First-principles data

Compound	Symmetry	Method	Remark	Enthalpy of mixing ΔH_mix from the Fm-3m end members Ba2ZnSeO6 and Sr2ZnSeO6 [meV/atom]
BaSrZnSeO6	F-43m	r2SCAN	doubtful: the cell and its end members may not have kept one structure	10.85